Measurements on TiO2 (I41/amd) find an electronic permittivity of 6.25 (anatase, at 600 nm), a refractive index of 2.55 (anatase, in air) and a size of the birefringence of 0.073 (anatase, at 589 nm, uniaxial negative). PBEsol predicts that anatase titanium dioxide (space group I4$_1$/amd) has a frequency of the lowest Γ-point optical mode (negative values denote imaginary frequencies) of 139.2 cm^-1, an orientationally averaged electronic relative permittivity ε$_r$,∞ of 6.716, a n$_∞$ (orientational average) of 2.592 and a signed birefringence (n$_ε$ − n$_ω$) of -0.113.
PBEsol gives PdCo$_2$Sn$_2$ (space group Pmma) a calculated E$_{gap}$ of 0.00 eV.